Calculated properties

crystal	system	functional	electron affinity [eV]
PtSe2	atomically thin sheet, on the lattice of PtS2	PBEsol	4.32